Computed values

LaCeH₆ in R-3m, rhombohedral was studied in MACE-MPA-0 (machine-learned potential), where its atomic volume equals 10.3 Å³/atom.

Within PBEsol, Heusler LiNi₂Sn is found to have an elastic stiffness c44 of 79.31 GPa and a ν_VRH of 0.392.

Within PET-OMAD-S (machine-learned potential), InAl₅N₅P in P3m1, trigonal (remark: without LO-TO splitting) is found to have a highest phonon wavenumber at q = 0 (without LO–TO splitting) of 794 cm⁻¹.

Within PBE+U, Fe2NiAs2O8 in P21/c is found to have an E_f of -1.66 eV/atom.